Simulation summary

Compound; Theory; Remark; Result
gas-phase reaction SeCl(OMe) → SeCl + OMe; a collision-limit estimate on ωB97M(2)//PBE0-D3(BJ); not checked against measurements; "upper-limit estimate of log10(k∞ / s⁻¹) at T = 200 °C -8.4; upper-limit estimate of log10(k∞ / s⁻¹) at T = 300 °C -3.9; upper-limit estimate of log10(k∞ / s⁻¹) at T = 400 °C -0.8"
gas-phase reaction Mo(iBu)Cl5 → MoCl5 + iBu; a collision-limit estimate on ωB97M-V//PBE0-D3(BJ); "not checked against measurements; unsure, as CCSD(T) disagrees; at the collision or kT/h limit"; "upper-limit estimate of log10(k∞ / s⁻¹) at T = 200 °C 13.0; upper-limit estimate of log10(k∞ / s⁻¹) at T = 300 °C 13.1"
gas-phase reaction SiH2(NMe3) → SiH2 + NMe3; a collision-limit estimate on ωB97M-V//PBE0-D3(BJ); not checked against measurements; "upper-limit estimate of log10(k∞ / s⁻¹) at T = 200 °C 2.7; upper-limit estimate of log10(k∞ / s⁻¹) at T = 300 °C 5.3; upper-limit estimate of log10(k∞ / s⁻¹) at T = 400 °C 7.1"
gas-phase reaction AlMe3(OH2) → AlMe3 + H2O; a collision-limit estimate on r²SCAN-D4//PBE0-D3(BJ); not checked against measurements; "upper-limit estimate of log10(k∞ / s⁻¹) at T = 200 °C 9.2; upper-limit estimate of log10(k∞ / s⁻¹) at T = 300 °C 10.4; upper-limit estimate of log10(k∞ / s⁻¹) at T = 400 °C 11.3"
gas-phase reaction TaO(OEt)3 → TaO(OEt)2 + OEt; a collision-limit estimate on ωB97M(2)//PBE0-D3(BJ); not checked against measurements; "upper-limit estimate of log10(k∞ / s⁻¹) at T = 200 °C -32.9; upper-limit estimate of log10(k∞ / s⁻¹) at T = 300 °C -23.7; upper-limit estimate of log10(k∞ / s⁻¹) at T = 400 °C -17.2"
gas-phase reaction AlH2(OMe) → AlH(OMe) + H; a collision-limit estimate on ωB97M(2)//PBE0-D3(BJ); not checked against measurements; "upper-limit estimate of log10(k∞ / s⁻¹) at T = 200 °C -22.5; upper-limit estimate of log10(k∞ / s⁻¹) at T = 300 °C -15.7; upper-limit estimate of log10(k∞ / s⁻¹) at T = 400 °C -10.9"
gas-phase reaction [La(OtBu)3]2 → 2 La(OtBu)3; a collision-limit estimate on r²SCAN-D4//PBE0-D3(BJ); not checked against measurements; "upper-limit estimate of log10(k∞ / s⁻¹) at T = 200 °C -4.3; upper-limit estimate of log10(k∞ / s⁻¹) at T = 300 °C 0.0; upper-limit estimate of log10(k∞ / s⁻¹) at T = 400 °C 3.0"
gas-phase reaction WF6(PMe3) → WF6 + PMe3; a collision-limit estimate on CCSD(T)//PBE0-D3(BJ); not checked against measurements; "upper-limit estimate of log10(k∞ / s⁻¹) at T = 200 °C 12.0; upper-limit estimate of log10(k∞ / s⁻¹) at T = 300 °C 13.0"